Computed values

We ran rev-vdW-DF2//r2SCAN+rVV10 on the germanium (111) surface, fully hydrogen-terminated with one H per top Ge atom, after adsorbing 2.4 HCl per nm² (lateral cell area of 1.25 nm²) (remark: a rebuilt layer, which a real surface needn't reach; r2SCAN+rVV10 missed its lab check on level shifts) and found that its ΔV_vac relative to the unmodified surface, referenced to the bulk-like potential in the slab interior is 0.70 eV.
We ran harmonic transition-state theory on RPBE//rev-vdW-DF2 on the loss of one H atom from adsorbed CH3OH to the Ru(0001) surface, leaving CH2OH* and H*, at a CH2CHCHCH2 precoverage of 2.0 per nm² (simulation cell of 1.02 nm² in the surface plane) (remark: the reactant is unbound in this method, so this means little) and found that its log10 k_fwd (s⁻¹) at 200 °C is 4.2, its log10 k_fwd (s⁻¹) at 300 °C is 5.6 and its log10 k_fwd (s⁻¹) at 400 °C is 6.6.
We ran DD-PBE0 on HSE06 geometries on the N–N complex (N_{O}–N_{O}) in Si2N2O (disilicon dinitride oxide) [Cmc21] (charge +1, spin 1/2, about Cs symmetry, nucleus: N with 3 Si at 1.70 to 1.73 Å, 2.75 Å from the atom with the most spin, mean of 2 alike) and found that its a_iso(¹⁴N) is 2.62 MHz, its ¹⁴N anisotropic hyperfine constant b (A∥ = a + 2b) is 0.89 MHz, its ¹⁴N nuclear quadrupole coupling constant is -2.35 MHz and its site spin magnetisation (Voronoi-cell integration) is 0.013 electrons.
We ran HSE06 ΔSCF on r2SCAN+rVV10 geometries on a surface Y atom (bonded to 6 O, and to O of the adsorbate; 1.5 Å below the adsorbate-free surface's top heavy atom) beside reacted acetic acid (split into C2H3O2 (on Y) and H (on O)) on hydroxylated cubic bixbyite Y2O3(111) (3.1 bridging OH/nm²) (at a coverage of 0.52/nm²) (remark: its lab check passed, but had no case like this; its calibration, in a metal, may not carry over; other products may be lower; less sure for a transition metal in a compound) and found that its binding energy Eb of the yttrium 3d5/2 level with respect to the vacuum level of the surface without adsorbates (calibrated to one measured line) is 160.53 eV.